First-principles data

Calculations on CaAcMo2O8 in I-4 with r²SCAN+U yield an effective mass of electrons in the (001) plane of 2.0 m₀ and an effective mass of electrons along the crystallographic c axis of 4.5 m₀.

Calculations on FrLiMnSe2 in I-4m2 with r²SCAN+rVV10 yield an effective mass of electrons in the (001) plane of 0.93 m₀ and an effective mass of electrons along the crystallographic c axis of 2.3 m₀.

With r²SCAN+rVV10, we obtain for BiGeTe3 in P-31m an effective mass of electrons in the (001) plane of 0.22 m₀ and an effective mass of electrons along the crystallographic c axis of 0.17 m₀.

With r²SCAN+rVV10, we obtain for C10H8Br2CdN2 in Pban an effective mass of electrons along the crystallographic c axis of 2.1 m₀, an electron effective mass along a of 32 m₀ and an electron mass parallel to the b-axis of 34 m₀.

Calculations on LiSc2RuO6 in P21/c with r2SCAN meta-GGA yield an electron mass parallel to the b-axis of 2.3 m₀, a me* (2° from [100]) of 5.8 m₀ and an electron effective mass in a direction tilted 2 degrees from the perpendicular to the ab plane of 38 m₀.

With r2SCAN meta-GGA, we obtain for Fr2Sn(NH2)6 in P-3 an effective mass of electrons in the (001) plane of 0.34 m₀ and an effective mass of electrons along the crystallographic c axis of 0.37 m₀.

Calculations on Tl3Pm2AcTe6 in C2/m with r²SCAN+rVV10 yield a me* (3° from [100]) of 0.37 m₀, an electron mass parallel to the b-axis of 0.55 m₀ and an electron effective mass in a direction tilted 3 degrees from the perpendicular to the ab plane of 1.9 m₀.

Calculations on K3NaAg2As2 in Pm with r²SCAN+rVV10 yield an electron mass parallel to the b-axis of 0.18 m₀, an electron effective mass in a direction tilted 5 degrees from the perpendicular to the ab plane of 0.55 m₀ and a me* (5° from [100]) of 0.61 m₀.

With r2SCAN meta-GGA, we obtain for FrCuScF6 in Imma an electron effective mass along a of 8.9 m₀ and an effective mass of electrons along the crystallographic c axis of 30 m₀.

With r²SCAN+rVV10, we obtain for C38H38O4 in P-1 a me* (17° from [100]) of 0.82 m₀, an electron effective mass along an axis tilted 20 degrees from [11−1] of 2.1 m₀ and an electron effective mass along an axis tilted 16 degrees from [011] of 7.3 m₀.

With r2SCAN meta-GGA, we obtain for BaCa(BO3)F in Cm an electron effective mass in a direction tilted 13 degrees from the perpendicular to the ab plane of 0.52 m₀, an electron mass parallel to the b-axis of 0.59 m₀ and a me* (13° from [100]) of 0.62 m₀.

With r²SCAN+rVV10, we obtain for Tl3Pm2TmSe6 in C2/m a me* (3° from [100]) of 0.52 m₀, an electron mass parallel to the b-axis of 0.69 m₀ and an electron effective mass in a direction tilted 3 degrees from the perpendicular to the ab plane of 4.0 m₀.